Calculated properties

When Sc2LuAlO6 (space group P-6m2) (external pressure of 16 GPa) is calculated with SevenNet-l3i5 (machine-learned potential), the volume is 11.2 Å³/atom.
When Li2BiNbO6 (space group P4/m) is calculated with SevenNet-l3i5 (machine-learned potential), the elastic constant C44 is 43.33 GPa.